DFT results

## TiSi2C3 [P3m1], -3% uniaxial strain along [0001], other dimensions held
PET-OMat-S (machine-learned potential) results
strain energy E_s: 13.32 meV per atom
stress along the uniaxial loading direction (positive for tension): -12.58 GPa

## Li3BrICl [Cc], -0.75% biaxial strain in the (100) plane
r2SCAN results
strain energy E_s: 0.352 meV per atom
mean biaxial stress (tension positive): -0.296 GPa

## thortveitite-type Sc2Si2O7, ε_biax = -2.4% in the (001) plane
MS1 results
strain energy E_s: 11.11 meV per atom
mean biaxial stress (tension positive): -6.097 GPa

## D022 VPd3 [I4/mmm], +2% biaxial strain in the (001) plane, other dimensions held
HISS results
remark: doubtful
strain energy E_s: 12.20 meV per atom
mean biaxial stress (tension positive): 6.153 GPa

## CaN2Cl2 [C2/m], +0.8% biaxial strain in the (001) plane
vdW-DF-cx results
strain energy E_s: 0.355 meV per atom
mean biaxial stress (tension positive): 0.290 GPa

## FeCeGe3 [I4mm], [001] axis strained by +2%, remaining dimensions unchanged
r2SCAN results
strain energy E_s: 3.886 meV per atom
stress along the uniaxial loading direction (positive for tension): 3.452 GPa

## AlYO3 [Pnma], ε_biax = -0.8% in the (001) plane
PBEsol results
strain energy E_s: 1.474 meV per atom
mean biaxial stress (tension positive): -2.943 GPa

## AlBN2 [R3m], shear strain of +1.5% between the [1-100] and [0001] directions
PBEsol results
strain energy E_s: 0.679 meV per atom
shear stress component: 1.792 GPa

## AuLiH2 [R-3m], uniaxial strain ∥ [11-20]: -3%
PBEsol+D3 results
strain energy E_s: 1.828 meV per atom
stress along the uniaxial loading direction (positive for tension): -2.121 GPa

## Ba5P4 [Cmce], +3% (001) biaxial strain, out-of-plane dimension fixed
PBEsol results
strain energy E_s: 15.35 meV per atom
mean biaxial stress (tension positive): 2.464 GPa

## YbCs2Cl4 [I4/mmm], ε_biax = +0.75% in the (001) plane
PBEsol results
strain energy E_s: 0.508 meV per atom
mean biaxial stress (tension positive): 0.388 GPa

## Sn2ZrS5Se [P3m1], ε_biax = +0.8% in the (0001) plane
r2SCAN+D3(BJ) results
strain energy E_s: 1.469 meV per atom
mean biaxial stress (tension positive): 1.238 GPa

## CoIrTiGe [I-4m2], uniaxial strain ∥ [001]: -1%
r2SCAN+rVV10 results
strain energy E_s: 1.102 meV per atom
stress along the uniaxial loading direction (positive for tension): -2.686 GPa

## SnMgO3 [P21/m], uniaxial strain ∥ [010]: -1.6%
BEEF-vdW results
strain energy E_s: 2.268 meV per atom
stress along the uniaxial loading direction (positive for tension): -3.196 GPa

## β-Ga2O3, ε_biax = -2% in the (001) plane
LDA results
strain energy E_s: 8.487 meV per atom
mean biaxial stress (tension positive): -6.448 GPa

## HfBi2CaO6 [R3], ε_biax = -3.6% in the (0001) plane
HSE06 results
remark: doubtful: two programs disagree under PBEsol
strain energy E_s: 25.82 meV per atom

## SnO2 [Pbca], +1.5% (001) biaxial strain, out-of-plane dimension fixed
rigid-ion Morse (force field) results
strain energy E_s: 6.515 meV per atom
mean biaxial stress (tension positive): 6.023 GPa

## Li3Sb [Fm-3m], +1.2% shear strain between [110] and [001]
r2SCAN results
strain energy E_s: 0.398 meV per atom
shear stress component: 0.607 GPa

## Zn6S3Se2Te [P3m1], -0.75% biaxial strain in the (0001) plane
PBEsol results
strain energy E_s: 1.031 meV per atom
mean biaxial stress (tension positive): -1.027 GPa

## Al2In4AsSb5 [P3m1], ε_biax = +2% in the (0001) plane
TM results
strain energy E_s: 7.882 meV per atom
mean biaxial stress (tension positive): 1.906 GPa

## GaInScN3 [P3m1], uniaxial strain ∥ [0001]: -0.75%
TM results
strain energy E_s: 0.260 meV per atom
stress along the uniaxial loading direction (positive for tension): -2.481 GPa

## Cu3AsS4 [P-43m], +1.6% biaxial strain in the (001) plane
HSE06 results
strain energy E_s: 2.549 meV per atom
mean biaxial stress (tension positive): 1.362 GPa

## Al2Se5 [C2/m], -3% uniaxial strain along [010]
SevenNet-0+D3(BJ) (machine-learned potential) results
strain energy E_s: 5.092 meV per atom
stress along the uniaxial loading direction (positive for tension): -2.184 GPa

## GeBi4Te7 [P-3m1], -3% biaxial strain in the (0001) plane, other dimensions held
GFN1-xTB (tight binding) results
strain energy E_s: 26.33 meV per atom
mean biaxial stress (tension positive): -5.341 GPa

## CsH2I [Pmmn], +2.4% biaxial strain in the (001) plane
WC results
strain energy E_s: 1.535 meV per atom
mean biaxial stress (tension positive): 0.331 GPa

## B2NP [I-42d], ε_biax = -3.6% in the (001) plane
GFN1-xTB (tight binding) results
strain energy E_s: 38.43 meV per atom
mean biaxial stress (tension positive): -20.73 GPa

## TlCs3F4 [R3m], ε_biax = +1% in the (0001) plane
r2SCAN results
strain energy E_s: 0.515 meV per atom
mean biaxial stress (tension positive): 0.310 GPa

## AlB2N3 [P-4m2], +0.5% biaxial strain in the (001) plane
PBEsol results
strain energy E_s: 0.636 meV per atom
mean biaxial stress (tension positive): 3.083 GPa

## InTe [R-3m], ε_biax = -2.4% in the (0001) plane
rev-vdW-DF2 results
strain energy E_s: 8.441 meV per atom
mean biaxial stress (tension positive): -1.503 GPa

## ordered In0.75Al0.25As0.5Sb0.5 [Pmm2], [010] axis strained by +3%, remaining dimensions unchanged
PET-OMAD-S (machine-learned potential) results
strain energy E_s: 6.681 meV per atom
stress along the uniaxial loading direction (positive for tension): 2.366 GPa

## Al2InN3 [I-4m2], +1% (001) biaxial strain, out-of-plane dimension fixed
r2SCAN results
strain energy E_s: 2.746 meV per atom
mean biaxial stress (tension positive): 3.922 GPa

## NbAs [I41md], ε_biax = +2.4% in the (100) plane
BLYP results
strain energy E_s: 13.47 meV per atom
mean biaxial stress (tension positive): 4.752 GPa